Simulation summary

Calculations on neutral V_Ga in trigonal Ca2LaGa6 [P-31m] (54-atom supercell, elemental reference states) with DFT (r2SCAN) yield a defect formation enthalpy ΔHf of 2.10 eV.